Computed values

According to r2SCAN, a neutral vacant chromium site (site 1 of 2) in Cr<sub>4</sub>Se<sub>8</sub>Sn in R-3m, rhombohedral (26-atom cell, from the pure elements) (remark: doubtful: it includes the strain energy of another functional's geometry) has a formation energy E<sub>f</sub> of 2.11 eV.